Simulation summary

An unsupported 1.84-nm-thick nanosheet with (10-10) faces, made of Cu2Al3 in P-3m1 (16-layer slab, Al-terminated on both sides) was studied in DFT (r2SCAN) (remark: not checked against measurements), where its energy ΔE above the bulk crystal at T = 0 K with Al metal as the reservoir for atoms in excess of stoichiometry equals 0.140 eV per atom and its excess energy per unit nominal surface area at 0 K with metallic aluminum as the reference for surplus atoms equals 1.42 J/m².
Within RPBE on rescaled r2SCAN geometries, an unsupported 1.43-nm-thick nanosheet with (110) faces, made of ScAl in Pm-3m (6-layer slab) (remark: not checked against measurements) is found to have an energy per atom relative to the bulk crystal at 0 K of 0.196 eV per atom and an excess energy normalized by the nominal surface area at 0 K of 1.15 J/m².
Within DFT (r2SCAN), an unsupported 2.29-nm-thick nanosheet with (110) faces, made of platinum dialuminide (PtAl2) in Fm-3m (11-layer slab) (remark: not checked against measurements) is found to have an energy per atom relative to the bulk crystal at 0 K of 0.139 eV per atom and an excess energy normalized by the nominal surface area at 0 K of 1.49 J/m².
Within DFT (r2SCAN), an unsupported 0.2-nm-thick nanosheet with (11-20) faces, made of Ni2Al3 in P-3m1 (1-atomic-layer slab) (remark: not checked against measurements) is found to have an energy per atom relative to the bulk crystal at 0 K of 1.512 eV per atom and an excess energy normalized by the nominal surface area at 0 K of 1.80 J/m².
Within DFT (r2SCAN), an unsupported 0.38-nm-thick nanosheet with (111) faces, made of tantalum mononitride (TaN) in Fm-3m (3-layer slab, Ta-terminated on both sides) (remark: not checked against measurements) is found to have an energy ΔE above the bulk crystal at T = 0 K with Ta metal as the reservoir for atoms in excess of stoichiometry of 0.814 eV per atom and an excess energy per unit nominal surface area at 0 K with metallic tantalum as the reference for surplus atoms of 2.33 J/m².